Within optB88-vdW//r2SCAN+rVV10, the reaction [C2H3O2]* + MoOF4 → F* + [C2H3O2]MoOF3 at a full inhibitor layer of acetic acid (bound by AcOH + OH* → C2H3O2* + H2O; 3.4 per nm²), less one molecule per cell, on OH-terminated amorphous SiO₂ (4.1 OH nm⁻²) (1.45 nm² cell) (remark: not checked against measurements; from a constrained structure, not a true saddle; one patch of a glass that a learned potential made; the slab has a lower form) is found to have a ΔETS (vs. separated reactants) of -0.47 eV and a reaction barrier from the adsorbed state of 0.54 eV.